the gas-phase dissociative ionization e⁻ + Ru(CO)5 → Ru(CO)4⁺ + CO + 2 e⁻ was studied in PBE0-D3(BJ)//ωB97X-D3(BJ) (remark: not checked against measurements), where its thermochemical threshold energy at 0 K equals 8.92 eV. the gas-phase dissociative electron attachment e⁻ + SiI(OMe)3 → Si(OMe)3 + I⁻ was studied in ωB97M-V//ωB97X-D3(BJ) (remark: not checked against measurements), where its thermochemical threshold energy at 0 K equals 0.70 eV. Within r2SCAN-D4//ωB97X-D3(BJ), the polar dissociation of an isolated WCl5(NCO) molecule to WCl5⁺ and NCO⁻ by electron impact (remark: not checked against measurements) is found to have a thermochemical threshold energy at 0 K of 7.88 eV. Within B2GP-PLYP-D3(BJ)//ωB97X-D3(BJ), the fragmentation of gaseous SiCl3(OSiH3) into SiCl3 and SiH3O⁻ upon electron capture (remark: not checked against measurements) is found to have a thermochemical threshold energy at 0 K of 2.61 eV. the gas-phase dissociative electron attachment e⁻ + C6F12O → i-C3F7 + CF3CF2CO⁻ (parent molecule: perfluoro(2-methyl-3-pentanone)) was studied in r2SCAN-D4//ωB97X-D3(BJ) (remark: not checked against measurements), where its thermochemical threshold energy at 0 K equals 1.41 eV. the gas-phase reaction e + CH2FBr → CHFBr + H⁺ + 2e was studied in B2GP-PLYP-D3(BJ)//ωB97X-D3(BJ) (remark: this method's mean absolute error is over its lab check's limit), where its thermochemical threshold energy at 0 K equals 17.71 eV. the gas-phase DI channel e⁻ + VO(OH)3 → 2e⁻ + V(OH)3⁺ + O was studied in B2GP-PLYP-D3(BJ)//ωB97X-D3(BJ) (remark: not checked against measurements), where its thermochemical threshold energy at 0 K equals 14.17 eV. the gas-phase dissociative electron attachment e⁻ + SeH(NEtMe) → SeH + NEtMe⁻ was studied in PBE0-D3(BJ)//ωB97X-D3(BJ) (remark: not checked against measurements), where its thermochemical threshold energy at 0 K equals 1.44 eV. Within ωB97M-V//ωB97X-D3(BJ), the gas-phase ion-pair formation e⁻ + AlCl2(SMe) → AlCl(SMe)⁺ + Cl⁻ + e⁻ (remark: not checked against measurements) is found to have a thermochemical threshold energy at 0 K of 8.62 eV. the gas-phase dissociative ionization e⁻ + ZnEt(vinyl) → ZnEt + C2H3⁺ + 2 e⁻ was studied in ωB97M-V//ωB97X-D3(BJ) (remark: not checked against measurements), where its thermochemical threshold energy at 0 K equals 11.87 eV. the gas-phase ion-pair formation e⁻ + TeO2Br2 → TeOBr2⁺ + O⁻ + e⁻ was studied in r2SCAN-D4//ωB97X-D3(BJ) (remark: not checked against measurements), where its thermochemical threshold energy at 0 K equals 10.60 eV. the gas-phase dissociative ionization e⁻ + NsBu2 → CH3CH2CH(CH3)NC(CH3)CH2CH3⁺ + H + 2 e⁻ (parent molecule: di-sec-butylaminyl radical) was studied in ωB97M-V//ωB97X-D3(BJ) (remark: not checked against measurements), where its thermochemical threshold energy at 0 K equals 9.19 eV. the gas-phase dissociative electron attachment e⁻ + GeH2(NH2)2 → GeH2(NH2) + NH2⁻ was studied in ωB97M-V//ωB97X-D3(BJ) (remark: not checked against measurements), where its thermochemical threshold energy at 0 K equals 2.90 eV. the gas-phase dissociative ionization e⁻ + TeH(NHMe) → Te(NHMe)⁺ + H + 2 e⁻ was studied in PBE0-D3(BJ)//ωB97X-D3(BJ) (remark: not checked against measurements; a ground state's spin is unsure), where its thermochemical threshold energy at 0 K equals 10.23 eV. Within PBE0-D3(BJ)//ωB97X-D3(BJ), Br⁻ formation from gaseous CoClBr2 by electron-induced ion-pair dissociation, leaving CoClBr⁺ (remark: not checked against measurements) is found to have a thermochemical threshold energy at 0 K of 8.36 eV. the gas-phase dissociative electron attachment e⁻ + SiBr(OMe) → SiBr + OCH3⁻ was studied in r2SCAN-D4//ωB97X-D3(BJ) (remark: not checked against measurements), where its thermochemical threshold energy at 0 K equals 3.11 eV.